## Pd7Cu4In [P-1, triclinic]
HSEsol results
electronic DOS in a window of about ±0.4 eV centered on the Fermi energy: 0.279 states/eV per atom

## B8 aluminum arsenide, O_As, 1 in 18
SOGGA results
electronic DOS in a window of about ±0.4 eV centered on the Fermi energy: 0.195 states/eV per atom

## CoCuF6 [R-3, rhombohedral]
DFT-r2SCAN results
remark: doubtful: the run may have ended in a false, metastable or unconverged electronic or spin state
electronic DOS in a window of about ±0.4 eV centered on the Fermi energy: 0.399 states/eV per atom
spin polarization near EF: -73.27 %

## Sr4Sn2Bi5 [P2/m, monoclinic]
MS0 results
electronic DOS in a window of about ±0.4 eV centered on the Fermi energy: 0.435 states/eV per atom

## ScAl2 [P63/mmc], Ta substituting for Sc, 1 in 12
TASK results
electronic DOS in a window of about ±0.4 eV centered on the Fermi energy: 0.449 states/eV per atom

## TiPtTe4 [P-3m1], Sb substituting for Pt, 1 in 4
HSE06+D3(BJ) results
electronic DOS in a window of about ±0.4 eV centered on the Fermi energy: 0.345 states/eV per atom

## Zr2Ni2Ag [P4/mbm, tetragonal]
AM05 results
electronic DOS in a window of about ±0.4 eV centered on the Fermi energy: 0.771 states/eV per atom

## Hf2TaSSe5 [P3m1, trigonal], S_Se^{0} (site 5 of 5), 36-atom cell
optB88-vdW results
electronic DOS in a window of about ±0.4 eV centered on the Fermi energy: 0.264 states/eV per atom

## Ca5Pd2 [P-1]
DFT-PBEsol results
electronic DOS in a window of about ±0.4 eV centered on the Fermi energy: 0.595 states/eV per atom

## Rh5Pt7 [C2/m, monoclinic]
DFT-HSE06 results
electronic DOS in a window of about ±0.4 eV centered on the Fermi energy: 1.142 states/eV per atom

## MnFe2Pt2Ni5 [P4/mmm, tetragonal]
DFT-PBEsol results
electronic DOS in a window of about ±0.4 eV centered on the Fermi energy: 1.279 states/eV per atom
spin polarization near EF: -23.91 %
largest local spin magnetic moment μ_spin: 3.112 μ_B

## Zr2PtPdGa2 [P-6m2, hexagonal], Pt_Zr^{0}, 36-atom cell
r2SCAN+SOC results
electronic DOS in a window of about ±0.4 eV centered on the Fermi energy: 0.554 states/eV per atom

## NpAl2 [Fd-3m, cubic], N_i^{0}, 24-atom cell
DFT-r2SCAN results
remark: doubtful: the cells may be in different spin or electronic states, so their differences needn't come from the stated change
electronic DOS in a window of about ±0.4 eV centered on the Fermi energy: 0.757 states/eV per atom
spin polarization near EF: 12.45 %
net spin magnetic moment per cell: 26.33 μ_B
largest local spin magnetic moment μ_spin: 3.501 μ_B

## Ga2Al2N3As [Cm, monoclinic], Al_Ga^{0} (site 4 of 4), 32-atom cell
DFT-PBEsol results
remark: doubtful: it relaxed to a cell whose proportions differ from the given one's by over 8%
electronic DOS in a window of about ±0.4 eV centered on the Fermi energy: 0.061 states/eV per atom

## V4Cr2Mn3 [P-3m1, trigonal]
HSEsol results
electronic DOS in a window of about ±0.4 eV centered on the Fermi energy: 0.419 states/eV per atom

## Ru4Ir5Co3 [P3m1, trigonal], Cu_Ru (site 1 of 4), 25% Cu
DFT-r2SCAN results
electronic DOS in a window of about ±0.4 eV centered on the Fermi energy: 0.920 states/eV per atom
spin polarization near EF: -3.99 %
net spin magnetic moment per cell: 6.163 μ_B
largest local spin magnetic moment μ_spin: 1.872 μ_B

## TiWSi [Pnma, orthorhombic], V_Ti^{0}, 24-atom cell
DFT-r2SCAN results
electronic DOS in a window of about ±0.4 eV centered on the Fermi energy: 0.377 states/eV per atom

## LaAuCuGa2 [Cmme, orthorhombic]
HISS results
electronic DOS in a window of about ±0.4 eV centered on the Fermi energy: 0.418 states/eV per atom

## YRu2Ga2B [P4/mmm, tetragonal], Pt_Ru, 1 in 8
HISS results
electronic DOS in a window of about ±0.4 eV centered on the Fermi energy: 0.212 states/eV per atom

## PdSn6Bi2 [P31m, trigonal], Pb_Bi, 1 in 6
r2SCAN-L results
electronic DOS in a window of about ±0.4 eV centered on the Fermi energy: 0.442 states/eV per atom

## Mg2Zn3Ga4 [Fmmm], In substituting for Ga, 1 in 16
DFT-r2SCAN results
electronic DOS in a window of about ±0.4 eV centered on the Fermi energy: 0.320 states/eV per atom

## ScPtGe [Pnma, orthorhombic]
optB88-vdW results
electronic DOS in a window of about ±0.4 eV centered on the Fermi energy: 0.437 states/eV per atom

## Sn3Si5C3Ge5 [Pm, monoclinic], P_Ge (site 1 of 5), 1 in 10
DFT-HSE06 results
electronic DOS in a window of about ±0.4 eV centered on the Fermi energy: 0.111 states/eV per atom

## Ta4Cr3 [P6/mmm, hexagonal], V_Ta^{0} (15-fold site), 28-atom cell
DFT-HSE06 results
electronic DOS in a window of about ±0.4 eV centered on the Fermi energy: 0.613 states/eV per atom

## MAX-phase Ti2AlN, Pt_Al, 25% Pt
DFT-r2SCAN results
electronic DOS in a window of about ±0.4 eV centered on the Fermi energy: 0.462 states/eV per atom

## Rb3IrO4 [I4/mmm, tetragonal]
DFT-PBEsol results
electronic DOS in a window of about ±0.4 eV centered on the Fermi energy: 0.402 states/eV per atom
spin polarization near EF: 88.06 %
G_Hill: 18.28 GPa
E_Hill: 46.86 GPa
C11: 86.64 GPa
C12: 40.19 GPa

## Zr3NbSi4C8 [Pm, monoclinic], V_Si^{0} (site 4 of 4), 32-atom cell
rev-vdW-DF2 results
remark: doubtful: the average over energy may be far from the value at the Fermi level itself, and can even change the other way
electronic DOS in a window of about ±0.4 eV centered on the Fermi energy: 0.223 states/eV per atom

## Hf2CSe MAX phase
DFT-PBEsol results
electronic DOS in a window of about ±0.4 eV centered on the Fermi energy: 0.210 states/eV per atom

## Hf7TiC6N2 [Cm, monoclinic], V_N^{0} (site 1 of 2), 32-atom cell
DFT-r2SCAN results
electronic DOS in a window of about ±0.4 eV centered on the Fermi energy: 0.173 states/eV per atom

## A15 trichromium silicide, Mn_Si, 1 in 8
GAM results
electronic DOS in a window of about ±0.4 eV centered on the Fermi energy: 0.751 states/eV per atom
spin polarization near EF: 1.00 %
net spin magnetic moment per cell: 3.034 μ_B
largest local spin magnetic moment μ_spin: 2.685 μ_B

## TiNb4C4 [I4/m, tetragonal], B_C, 1 in 16
WC results
electronic DOS in a window of about ±0.4 eV centered on the Fermi energy: 0.421 states/eV per atom

## Pt3Si [Pnma, orthorhombic], Sn_Si, 1 in 8
DFT-HSE06 results
electronic DOS in a window of about ±0.4 eV centered on the Fermi energy: 0.195 states/eV per atom